formula & space group & system & method & remark & result \\
\hline
amorphous SiO2 with 4.1 F per nm² & - & etch step (*O)3SiF + CF2(g) → (*O)2SiF-CF2-*O (CF2 inserting into the Si-O back bond), at a site with one Si that starts bonded to F at 1.56, O at 1.61, O at 1.62 and O at 1.64 Å, whose 1.62 Å bond breaks, 1.45 nm² cell & r²SCAN+rVV10 & not checked against measurements; one patch of a glass that a learned potential made; one site of one small amorphous model; the surface is metastable, as it has a lower form & E$_{ads}$ of the reactant (negative if bound) -0.35 eV; reaction energy from separated reactants to product -1.39 eV \\
amorphous In-Ga oxide (In:Ga = 1:5) & - & O atom (of a hydroxyl; neighbours Ga at 1.87 Å (which has 4 O), Ga at 2.06 Å (5 O); H at 0.972 Å; 0.97 Å from the defect) at interstitial H (charge +1; as a hydroxyl; nearest metals Ga at 2.4 Å, Ga at 2.5 Å, Ga at 2.6 Å, Ga at 2.8 Å and Ga at 3.1 Å) & HSE06 on r²SCAN geometries & such values missed their lab check; a learned potential made the glass; includes a lasting rearrangement of the glass & ¹⁷O NMR quadrupolar coupling parameter C_Q 7.14 MHz; asymmetry parameter η of the electric field gradient tensor 0.69 \\
AlN(10-10), with one OH on each top Al and one H on each top N & - & band of the bend of NH bonded to three Al (the 3rd highest in wavenumber of 3 such; 2 modes per cell) at the reacting site after the step O-H* + MoO2Cl2 → O-MoO2Cl* + HCl, 0.9 nm² cell & rev-vdW-DF2 & not checked against measurements; the product may have lower forms & infrared intensity per cell for polarization perpendicular to the surface 39 km/mol \\
second transition state in the aqueous cleavage of the B-O bond of B(OH)2-OSi(OH)3 (a cluster model of borosilicate glass) by H3PO4 & - & 4 further explicit waters, etchant at 1 mol/L, associative path; at this point: H transfer & ωB97M-V/SMD//B3LYP-D4 & - & WBI(B–O_leaving) 0.61; IAO-derived charge of the boron center 0.89 e; q$_{IAO}$(leaving O) -0.83 e \\
a free-standing (011) film of 8 cation layers cut from monoclinic (P21/c) Hf0.5Zr0.5O2 & - & Hf and Zr in alternate planes, with 1 × (O added as a peroxide) on each face per 38 Å² cell & r²SCAN+rVV10 & not checked against measurements; the k-mesh can miss a band edge & E$_{vac}$ − E$_{CBM}$(bulk) at the surface with the higher vacuum level 3.35 eV; bulk-based EA of the surface with the lower E$_{vac}$ 3.21 eV \\
non-polar orthorhombic (Pbcn) HfO2 with Al on 6.25% of the cation sites and Ta on 6.25% of the cation sites & - & clamped to the polar phase's (001) plane at -2% biaxial strain, in its own lowest orientation, one quasi-random Hf28Al2Ta2O64 cell & DFT (LDA) & not checked against measurements & relative energy (polar Pca2_1 film = 0) 43.8 meV per formula unit \\
Si & - & Pt-Na pair (Pt$_\text{Si}$–Na$_\text{i}$), charge 0, spin 1/2, about C1 symmetry, nucleus: Na with 9 Si at 2.51 to 2.83 Å and 1 Pt at 2.67 Å, part of the defect, 2.67 Å from the atom with the most spin & DD-PBE0 on HSE06 geometries & the ground state is unsure; the isotropic part lacks core polarization & ²³Na isotropic hyperfine coupling constant -0.25 MHz; ²³Na axial hyperfine parameter b (with A∥ = a + 2b) 0.45 MHz \\
a single Ni adatom at an A step (with a square microfacet) of Al(111) & - & - & DFT (PBEsol) & the same calculation in r2SCAN+rVV10 missed its lab check on metal adatoms; the adatom is metastable, as it's lower once it enters or rearranges the surface & E$_{ad}$ at the lower side of the step edge (isolated-atom reference, negative = stable) -5.899 eV \\
amorphous In-Ga mixed oxide with a molar In-to-Ga ratio of 1:2 & - & O atom (bonded to 1 In and 2 Ga; 3.58 Å from the defect) at an O vacancy holding two H (charge 0; as two H on metals; the missing O was bonded to 3 Ga; nearest metals Ga at 1.9 Å, Ga at 2.3 Å, Ga at 2.7 Å, Ga at 3.0 Å and Ga at 3.3 Å) & DFT (r2SCAN) & not checked against measurements; a learned potential made the glass; includes a lasting rearrangement of the glass; with the core hole its sign may differ & initial-state chemical shift of the O 1s binding energy from its mean in the defect-free film -1.00 eV; initial-state oxygen 1s core-electron binding energy minus that of the same atom without the defect -0.14 eV \\
clean m-ZrO$_{2}$($\bar{1}$11) & - & surface Zr atom (bonded to 5 O, and to O of the adsorbate; 1.0 Å below the adsorbate-free surface's top heavy atom) beside intact adsorbed acetone, coverage 0.75 per nm² & r²SCAN on r²SCAN+rVV10 geometries & a bond of the surface opens & net Bader charge of the zirconium atom in the ground state 2.63 e; QTAIM charge of Zr in the presence of the core hole, including the hole's charge 2.68 e \\
beta-Ga$_{2}$O$_{3}$ & C2/m, #12 & N-vacancy pair (N$_\text{O}$–V$_\text{Ga}$), on the Ga site with 4 O neighbours at a mean 1.84 Å and the O site with 3 Ga neighbours at a mean 1.87 Å, net spin 2 μB at charge 0 and 1 μB at charge -1 & DD-r²SCAN & one charge is never the lowest (negative U) & offset ΔQ of the potential energy curve minima for charge states 0 and -1 4.45 amu^½ Å; peak atomic displacement for the 0/-1 charge-state pair 0.40 Å \\
amorphous In-Zn mixed oxide with a molar In-to-Zn ratio of 2:1 & - & hydroxyl's O at interstitial H (charge -1; with two electrons trapped on metals) & LAK on r²SCAN geometries & such values missed their lab check; a learned potential made the glass; most sites may ionize in a larger cell; some sites aren't minima in HSE06; most sites include a lasting rearrangement of the glass; most sites are probably less stable than at charge +1 & size of the quadrupole coupling C_Q of ¹⁷O, mean over the 6 sites where it's bonded to 3 In 5.32 MHz; 3-site mean of the magnitude of C_Q = eQV_zz/h for O-17 bound to 1 In and 1 Zn 5.00 MHz; 9-site mean of the magnitude of C_Q = eQV_zz/h for O-17 bound to 1 In and 2 Zn 6.05 MHz \\
Rh(111) + 4.0 Br/nm² (adsorbed on the bare surface) & - & 0.75 nm² cell & r²SCAN+rVV10 & r2SCAN+rVV10's magnetism here may be an artefact; this method missed its lab check on level shifts & surface work function 4.84 eV; ΔΦ relative to the unmodified surface -0.40 eV \\
Cd-substituted ZnO (P63mc, Zn-site dopant fraction 1.39%, dopant density 5.9×10²⁰ cm⁻³) & - & periodic array of neutral dopants, at the undoped r2SCAN lattice, no spin-orbit coupling & DFT (r2SCAN) & not checked against measurements & ratio of free-carrier concentration in the host bands to dopant concentration 0.00 \\
CaF$_{2}$ surface with (111) orientation & - & reaction Ca* + 2 F* + SiI4(g) → Ca vacancy + CaFI(g) + SiFI3(g) at a top Ca atom (originally bonded to 7 F), 1.52 nm² cell & ωB97M-V//r²SCAN+rVV10 & r2SCAN+rVV10 missed its lab check on which materials etch & ΔE$_{overall}$ per atom removed 5.65 eV \\
oxidative addition Pt(CH$_{3}$)$_{2}$(g) + SiHCl$_{3}$(g) → PtH(SiCl$_{3}$)(CH$_{3}$)$_{2}$(g) & - & - & CCSD(T)//ωB97X-D3(BJ) & the same calculation in ωB97M-V missed its lab check on transition metals' reaction enthalpies; a species has a lower, rearranged form; the bond is only partly broken in the product & H(products) − H(reactants) at 298 K -103.5 kJ mol⁻¹ \\
single In adatom at a triangular-microfacet step edge (B step) on the (0001) face of Hf & - & - & DFT (PBEsol) & the same calculation in r2SCAN+rVV10 missed its lab check on metal adatoms & E$_{ad}$ at the lower side of the step edge (isolated-atom reference, negative = stable) -3.766 eV \\
Ni & - & migration of the Mo$_\text{Ni}$–V$_\text{Ni}$ pair, path: the lowest for long-range travel & RPBE & - & E$_{mig}$ 1.08 eV \\
N vacancy near the interface of SiO$_{2}$ on the polar faces of GaN & - & 5.9 Å into the GaN from interface 2, the N face, (000-1), of GaN against SiO2, at a site bonded to 4 Ga & HISS & one site in one model; the same calculation in HSE06 missed its lab check & ε(+1/0) − E$_{VBM}$, GaN 3.47 eV; ε(0/-1) − E$_{VBM}$, GaN 3.51 eV \\
bare Pd(111) & - & reaction Ti(NMe2)4 → Ti(NMe2)3* + NMe2* (dissociative adsorption), 1.05 nm² cell & rev-vdW-DF2//r²SCAN+rVV10 & not checked against measurements; its electronic state is in doubt & reactant adsorption energy (negative if bound) -2.49 eV; reaction energy relative to the separated reactants -1.78 eV; energy of the product at the best site found, relative to the separated reactants -2.38 eV \\
the gas-phase protolysis AlH(CH3)2 + HN(CH3)2 → AlH(N(CH3)2)(CH3) + CH4 & - & - & transition-state theory with Eckart tunneling on CCSD(T)//ωB97X-D3(BJ) & the same calculation in ωB97M-V missed its lab check on rates & log10 of the high-pressure-limit rate constant (cm³ molecule⁻¹ s⁻¹) at 100 °C -16.3; log10 of the high-pressure-limit rate constant (cm³ molecule⁻¹ s⁻¹) at 200 °C -15.9; log10 of the high-pressure-limit rate constant (cm³ molecule⁻¹ s⁻¹) at 300 °C -15.7; log10 of the high-pressure-limit rate constant (cm³ molecule⁻¹ s⁻¹) at 400 °C -15.5 \\
amorphous In-Zn mixed oxide with a molar In-to-Zn ratio of 1:2 & - & Zn atom (bonded to 4 O; 3.05 Å from the defect) at an O vacancy (charge +2; the missing O was bonded to 1 In and 3 Zn; nearest metals Zn at 2.5 Å, In at 2.8 Å, Zn at 2.9 Å, Zn at 3.0 Å and Zn at 3.1 Å) & LAK on r²SCAN geometries & such values missed their lab check; a learned potential made the glass & zinc-67 quadrupolar coupling C_Q 18.6 MHz \\
bixbyite In$_{2}$O$_{3}$ & - & N-Zn pair (N$_\text{O}$–Zn$_\text{In}$), charge +3, spin 1/2, on the In site with 6 O at a mean 2.19 Å, about C1 symmetry, nucleus: In with 6 O at 2.11 to 2.36 Å, 3.43 Å from the atom with the most spin & DD-PBE0 on HSE06 geometries & the isotropic part lacks core polarization & Fermi contact hyperfine parameter a of ¹¹⁵In 34.5 MHz; anisotropic ¹¹⁵In hyperfine interaction constant b (A∥ = a + 2b) 3.94 MHz \\
monoclinic HfO2 & P21/c & Sr on Hf's site next to W on Hf's site, charge +1, spin 1/2, about C1 symmetry, nucleus: Hf with 7 O at 2.01 to 2.49 Å, 2.03 Å from the atom with the most spin & DD-PBE0 on HSE06 geometries & this charge is never the stable one; the isotropic part lacks core polarization & isotropic component of the ¹⁷⁷Hf hyperfine tensor -22.4 MHz; ¹⁷⁷Hf dipolar HFC A$_{dip}$ (A∥ = A$_{iso}$ + 2A_dip) -0.88 MHz \\
gas-phase ligand exchange Ir(acac)(cod) + TiCl4 → Ir(cod)Cl + Ti(acac)Cl3 & - & acac: acetylacetonate, cod: 1,5-cyclooctadiene & ωB97X-D3(BJ) & - & ΔS$_{TS}$ (298 K, 1 bar, singlet, step 2 of 2, vs. separated reactants) -185.8 J/(mol K); ΔZPVE (TS minus isolated reactants, singlet PES, step 2 of 2) 2.5 kJ mol⁻¹ \\
gas-phase dissociative ionization e⁻ + YCl2(OiPr) → YCl2 + OiPr⁺ (rearranged) + 2 e⁻ & - & - & CCSD(T)//ωB97X-D3(BJ) & not checked against measurements & thermochemical threshold at 0 K 10.92 eV \\
the aqueous cleavage of the Ga-O bond of GaF2(H2O)-OGa(OH)2(H2O) (a cluster model of Ga2O3) by H3PO4 & - & 3 further explicit waters, etchant at 1 mol/L, a path on which the metal first binds the new group & LC-ωPBE-D3(BJ)/SMD//B3LYP-D4 & this method missed its lab check; includes the metal's uptake of water; the metal may hold too few waters; forms with a further bridge, which can be much lower, were left out & free energy of the pre-reaction complex with respect to the isolated reactants at 25 °C -32.9 kJ mol⁻¹; free energy of the Ga–O bond-forming transition state TS1 relative to the isolated reactants at 25 °C -5.1 kJ mol⁻¹; free energy at 25 °C of the intermediate with the bond unbroken and a new non-aqua ligand on the metal centre, relative to the isolated reactants -48.5 kJ mol⁻¹; Gibbs energy of the Ga–O cleavage transition state (TS2) at 25 °C measured from the reactants at infinite separation -16.1 kJ mol⁻¹; Gibbs free energy of the product complex relative to the separated reactants at 25 °C -43.1 kJ mol⁻¹ \\
the reaction Zr(CH3)CpCl2* + H* → ZrCpCl2* + CH4* on Al-terminated D023-ZrAl3(110) & - & - & optB88-vdW//rev-vdW-DF2 & the same calculation in rev-vdW-DF2 missed its lab check & E$_{a}$ relative to separately adsorbed reactants 0.83 eV \\
reaction Ti(CH3CH(CH3)O)* + H* → Ti* + CH3CH(CH3)OH* on Si/Ti-terminated Ti5Si3(0001) & - & - & harmonic transition-state theory on RPBE//rev-vdW-DF2 & the program warned about an electronic state; the saddle is only one stage's, and another may be higher; DFT didn't follow the whole path & 200 °C forward rate constant per site at unit coverages, log10(k/s⁻¹) -12.3; 300 °C forward rate constant per site at unit coverages, log10(k/s⁻¹) -7.8; 400 °C forward rate constant per site at unit coverages, log10(k/s⁻¹) -4.6; log10(k$_{rev}$/s⁻¹) at 300 °C, per site at unit coverages 11.6 \\
4H-SiC & P6$_{3}$mc, #186 & Cl-vacancy pair (Cl$_\text{C}$–V$_\text{Si}$), on the hexagonal site of C and the quasi-cubic site of Si, net spin 2 μB at charge +1 and 1 μB at charge 0 & DD-r²SCAN & the spin is unsure & offset ΔQ of the potential energy curve minima for charge states +1 and 0 0.81 amu^½ Å; peak atomic displacement for the +1/0 charge-state pair 0.07 Å \\
Ba-doped antipolar orthorhombic Pbca Hf$_{0.5}$Zr$_{0.5}$O$_{2}$ with 3.12% Ba on the cation sites and 1.56% charge-compensating O vacancies on the O sites & - & clamped to the polar phase's (001) plane at +2% biaxial strain, in its own lowest orientation, one quasi-random Zr16Hf15BaO63 cell & DFT (r2SCAN) & not checked against measurements & relative energy (polar Pca2_1 film = 0) -24.7 meV per formula unit \\
shorted MIM capacitor with a wurtzite AlN(0001) dielectric and Pt(111) electrodes & - & 8 cation planes thick, fcc Pt strained to fit the film, abrupt single-domain model, with 1 N removed and 1 O added for each outermost cation at its top interface & PBEsol on r²SCAN+rVV10 geometries & not checked against measurements; an electrode reconstructed & difference in electron barrier height averaged over both contacts (upward minus downward polarisation) -0.96 eV; energy of the up-polarized state relative to the down-polarized state 1.04 J m-2 \\